With optB88-vdW, we obtain for ScCo3C in Pm-3m an electronic DOS in a window of about ±0.2 eV centered on the Fermi energy of 0.458 states/eV per atom.

Calculations on TaFeRh2 in P4/mmm with PBEsol+SOC yield an electronic DOS in a window of about ±0.2 eV centered on the Fermi energy of 0.853 states/eV per atom, a largest on-site spin moment of 1.816 μ_B and a maximum absolute local orbital moment of 0.080 μ_B.

With HSE06, we obtain for Rh2NbMo5 in #115 (using the Ta5NbRh2 cell parameters) an electronic DOS in a window of about ±0.2 eV centered on the Fermi energy of 0.991 states/eV per atom.

Calculations on Y6InSnC2 in Fm-3m with PBEsol yield an electronic DOS in a window of about ±0.2 eV centered on the Fermi energy of 0.307 states/eV per atom, a shear modulus (VRH average) of 69.00 GPa, a Young's modulus (Voigt–Reuss–Hill average) of 163.7 GPa, an elastic stiffness constant C11 of 193.1 GPa, an elastic stiffness constant C12 of 33.81 GPa and an elastic stiffness constant C44 of 62.69 GPa.

With optB86b-vdW, we obtain for FeB-type TiSi in #62 (+1% isotropic strain within the (001) plane) an electronic DOS in a window of about ±0.2 eV centered on the Fermi energy of 0.311 states/eV per atom, an elastic strain energy of 2.816 meV/atom and a mean biaxial stress (tension positive) of 3.073 GPa.

Calculations on ε-Co3N (+1.5% uniaxial strain parallel to [0001]) with PBEsol yield an electronic DOS in a window of about ±0.2 eV centered on the Fermi energy of 1.207 states/eV per atom, a spin polarisation in the vicinity of the Fermi level of -43.89 %, a largest on-site spin moment of 0.841 μ_B, an elastic strain energy of 1.430 meV/atom and a σ (uniaxial, tension positive) of 3.261 GPa.

Calculations on AlPtMg2 in #194 with r2SCAN yield an electronic DOS in a window of about ±0.2 eV centered on the Fermi energy of 0.272 states/eV per atom.

With rMS-RPBEl, we obtain for SnAu2Sb in #166 (-1.5% isotropic strain within the (11-20) plane) an electronic DOS in a window of about ±0.2 eV centered on the Fermi energy of 0.448 states/eV per atom and a ⟨vF⟩ of 10.39 10⁵ m/s.